Computed values

MgNaBO3 (C2/c) was studied in a learned potential, harmonic, on a structure that the potential relaxed and DFT didn't, where its minimum optical mode frequency at Γ from a machine-learning force field (MLFF, imaginary modes negative) equals 74 cm⁻¹, its ω_max(Γ) (MLIP, no LO-TO splitting) equals 1282 cm⁻¹, its minimum phonon frequency over cell-doubling q-points with a machine-learned interatomic potential (negative values denote imaginary frequencies) equals 10 cm⁻¹, its frequency of the most unstable phonon mode with a machine-learned interatomic potential (negative, or 0 if all modes are stable) equals 0 cm⁻¹, its MLIP maximum phonon frequency equals 1449 cm⁻¹ and its average vibrational frequency calculated with a machine-learned force field equals 484 cm⁻¹.

PtCuO2 (Pmmm) was studied in a learned potential, harmonic, on a structure that the potential relaxed and DFT didn't, where its minimum optical mode frequency at Γ from a machine-learning force field (MLFF, imaginary modes negative) equals 154 cm⁻¹, its ω_max(Γ) (MLIP, no LO-TO splitting) equals 632 cm⁻¹, its minimum phonon frequency over cell-doubling q-points with a machine-learned interatomic potential (negative values denote imaginary frequencies) equals -5 cm⁻¹ and its MLIP maximum phonon frequency equals 668 cm⁻¹.